DFT results

With vdW-DF3-opt2, we obtain for a 2D slab of Ge2SnF8 (C2/m) (1L) an ionization potential of 7.3 eV.
With DFT (PBEsol), we obtain for a slab cut parallel to the (001) plane of intermetallic Ir2In5 (approx. thickness 11 Å, La instead of the outermost In) a density of states within about 0.2 eV of the Fermi level of 0.401 states/eV per atom.
Calculations on the point defect S_O (2-fold site) in Al5N3O3 (Pmm2) (1 in every 12 substituted) with DFT (PBEsol) yield a theoretical widest gap near the Fermi level of 2.470 eV and a theoretical gap between filled and empty levels of 2.470 eV.
With PET-OMat-S (machine-learned potential), we obtain for intermetallic MgZr3Sc3Sn (Pm) a formation energy of -0.2 eV/atom.